First-principles data

| Crystal | Case | Theory | Remark | Result |
|---|---|---|---|---|
| amorphous SiO2 with 4.1 OH per nm² | reaction Ru(tmm)(CO)3 → Ru(tmm)(CO)2* + CO (Ru(tmm)(CO)3 = tricarbonyl(trimethylenemethane)ruthenium) at a full inhibitor layer of tris(dimethylamino)(methyl)silane (bound by SiMe(NMe2)3 + H* → SiC5H15N2* + C2H7N; 1.4 per nm²), less one molecule per cell,, 1.45 nm² cell, gas at 10 Pa | transition-state theory on ωB97M-V//r2SCAN+rVV10 | not checked against measurements; an unconfirmed saddle; one patch of a glass that a learned potential made; the slab has a lower form; with estimated vibrations | log10 of the forward rate constant from the adsorbed state (s⁻¹) at 250 °C -3.8 |
| non-crystalline Al2O3 with 7.2 surface OH groups per square nanometer | reaction O-H* + MoCl5 → O-MoCl4* + HCl at a full inhibitor layer of pivalic acid (bound by tBuCOOH + OH* → C5H9O2* + H2O; 3.6 per nm²), less one molecule per cell,, 1.11 nm² cell, gas at 10 Pa | transition-state theory on optB88-vdW//r2SCAN+rVV10 | not checked against measurements; from a constrained structure, not a true saddle; one patch of a glass that a learned potential made; the slab has a lower form; the true top may be higher; with estimated vibrations | log10 of the forward rate constant from the adsorbed state (s⁻¹) at 400 °C 2.2 |
| bare W(110) | reaction [Cl]* + Hf(NMe2)4 → NMe2* + [Cl]Hf(NMe2)3 (Hf(NMe2)4 = tetrakis(dimethylamido)hafnium) at a full inhibitor layer of chlorotrimethylsilane (bound by SiMe3Cl → SiC3H9* + Cl*; 2.0 per nm²), 1.48 nm² cell, gas at 10 Pa | transition-state theory on rev-vdW-DF2//r2SCAN+rVV10 | not checked against measurements; from a constrained structure, not a true saddle; with estimated vibrations | log10 of the forward rate constant from the adsorbed state (s⁻¹) at 250 °C -3.9 |
| non-crystalline HfO2 with 6.7 surface OH groups per square nanometer | reaction O-H* + Ru(EtCp)(NC4H4) → O-Ru(NC4H4)* + EtCpH (Ru(EtCp)(NC4H4) = (ethylcyclopentadienyl)(pyrrolyl)ruthenium), 1.19 nm² cell, gas at 10 Pa | transition-state theory on HSE06-D3(BJ)//r2SCAN+rVV10 | r2SCAN+rVV10 missed its lab check on sticking probabilities; one patch of a glass that a learned potential made; with estimated vibrations | log10 of the forward rate constant from the adsorbed state (s⁻¹) at 250 °C -13.4 |